First-principles data

Formula	Space group	Case	observed	Method	Remark	Result
Cr2Se2IBr	Pmmm	-	-	r²SCAN+rVV10	-	highest hole effective mass in any crystal direction 2.50 m_e; energy separation between the highest and second-highest valence bands at the VBM k-point 0.18 eV; minimum energy separation to the next conduction band for states near the CBM 0.09 eV; smallest energy separation to the next band among states near the valence band maximum 0.00 eV
Al1 N4 Sb1 Zn2	Pc	-	-	r²SCAN	-	net magnetic moment μ 0.00 μB per atom
Cl2 I1 Rb1	R-3m	-	-	DD-RSH-CAM with spin-orbit coupling	-	theoretical band gap 4.47 eV
Pb2SnF6	P2/c	-	-	r²SCAN	-	net magnetic moment μ 0.00 μB per atom
B2 O3	P32	-	B2 O3 (amorphous): refractive index = 1.459 (glass); B2 O3 (hexagonal, P3121): size of the birefringence = 0.033	r²SCAN, of the electrons alone, at long wavelengths	-	birefringence 0.087; index of refraction (n) 1.488
F18 Hg3 Rb4 Sn3	P-3	-	-	r²SCAN+rVV10 with independent particles and HSE06's gap, at long wavelengths	-	static birefringence Δn (IPA) 0.309; zero-frequency IPA refractive index n(0) 1.70
Ho3 Mg2 P2 Si2	R-3m	-	-	r²SCAN	4f moments left out	net magnetic moment μ 0.00 μB per atom
I4 In1 Na1	I-4	-	-	G0W0 with spin-orbit coupling	-	theoretical band gap 4.38 eV
Al3 B4 Lu1 O12	R32	-	-	DD-r²SCANH with spin-orbit coupling	-	smallest vertical gap relative to the band gap Eg, both from DD-r2SCANH 0.07 eV
Sr2AsCl	R-3m	-	-	r²SCAN+rVV10	-	E_form -1.99 eV/atom
Cr1 Li1 Se4 Sn1	P2/m	-	-	r²SCAN+rVV10	-	conduction-band density of states effective mass 1.30 m_e; effective electron mass mn* in the direction of lowest mass 0.34 m_e; largest principal value of the conduction-band effective mass tensor 11.22 m_e; interband spacing to the next-higher band at the electron band edge 1.31 eV; hole density-of-states effective mass 1.89 m_e; smallest principal effective mass of holes 0.47 m_e
H5 La2	R-3m	-	-	r²SCAN+rVV10	-	max. eigenvalue of the ωp tensor 2.58 eV; range of the plasma energy ħω_p over all directions (highest minus lowest) 1.83 eV
MoO3·H2O	Cmc21	-	H2MoO4 (P-1): formation enthalpy = -1046 kJ/mol (white form)	r²SCAN+D4	-	E_form -1.64 eV/atom
O1 S1 Zr1	Pnma	-	O1 S1 Zr1 (cubic, P213): density = 4.87 g/cm³	r²SCAN+rVV10	-	ρ 4.60 g/cm³; energy relative to competing phases 75 meV/atom; atomisation energy per atom 6.74 eV/atom
Ge1 Hf1 S1	P4/nmm	wavelength: 633, thickness: 10	-	r²SCAN	-	metric chroma (C*) 1; solar absorptivity of a planar surface 53 %; visible light transmission (VLT) at 10 nm film thickness 31 %; width of the spectral range with hyperbolic behavior 0.57 eV; difference in %R between polarizations (λ = 633 nm) 1 points
ThSiTe	I4/mmm	-	-	r²SCAN	-	theoretical band gap 0.00 eV